With PBEsol, we obtain for Nb2Mo4IrPt (Pm) a mean atomic volume of 15.7 Å³ per atom.

Calculations on GaAuSe2 (I-42d, #122) with SCAN yield a mean atomic volume of 24.3 Å³ per atom.

Calculations on Zr2PtS4Se2 (P3m1) with MACE-MPA-0+D3(BJ) (machine-learned potential) yield a mean atomic volume of 21.8 Å³ per atom.

Calculations on B7P2Bi3Sb2 (R3m, #160) (at a pressure of 2.5 GPa) with HSE06 yield a mean atomic volume of 16.6 Å³ per atom.

Calculations on Al3PBiSb (P3m1, #156) with r²SCAN+D4 yield a mean atomic volume of 26.9 Å³ per atom.

With SCAN, we obtain for calcium peroxide (Immm, #71) (under biaxial strain of -2.25% in the (100) plane) a mean atomic volume of 12.3 Å³ per atom.

Calculations on BiInSb2O6 (Pc, #7) with r²SCAN yield a mean atomic volume of 18.1 Å³ per atom.

Calculations on Zr4As3PTe2Se2 (P1, #1) with r²SCAN yield a mean atomic volume of 21.6 Å³ per atom.

With r²SCAN+SOC, we obtain for Hf4InPtN2 (P-6m2) a mean atomic volume of 16.0 Å³ per atom.

Calculations on CdGeBi2 (I-42d, #122) with OFR2 yield a mean atomic volume of 33.9 Å³ per atom.

With PBEsol, we obtain for FeCoScGe2 (I-4m2, #119) (under biaxial strain of -1.5% in the (001) plane) a mean atomic volume of 14.2 Å³ per atom.

Calculations on Mg3ZnTe4 (P-43m) (+3% biaxial strain in the (111) plane) with PET-OMAD-S (machine-learned potential) yield a mean atomic volume of 33.1 Å³ per atom.